Crystal, Symmetry, Theory, Result
Sc2MoO6, P42/mnm, strained cells' stresses (r2SCAN), P-wave modulus M as provided to AMSET 315 GPa
tetragonal yttrium zirconium nitride Y4ZrN5, I4/m, linear response in r2SCAN, electron-phonon mass enhancement parameter λ at the r2SCAN level 0.35